Simulation summary

formula, space group, method, remark, transverse acoustic velocity v_T in polycrystalline form [km/s], Debye temperature (elastic) [K]
Ta2W2Co, No. 139, DFT (r2SCAN), not the ground state, 2.530, 335.8
CaCoAuSi2, No. 119, hybrid DFT (HSE06), -, 2.986, 379.8
Al4N3P, No. 38, DFT (PBEsol), -, 5.056, 720.3
RbPtO6I, P-31m, SevenNet-0 (machine-learned potential), -, 1.633, 210.1